| Compound | System | Functional | Shortest Ti_ads–W_surf bond distance [Å] | Shortest O_ads–W_surf bond distance [Å] | Largest Ti-O bond length change upon adsorption [Å] | Largest C-O bond length change upon adsorption [Å] | Largest C-H bond length change upon adsorption [Å] |
|---|---|---|---|---|---|---|---|
| Ti(OiPr)4 adsorbed on bare W(110) | molecularly adsorbed at 0.67 per nm² | r²SCAN+rVV10 | 2.66 | 2.03 | 0.306 | 0.032 | 0.016 |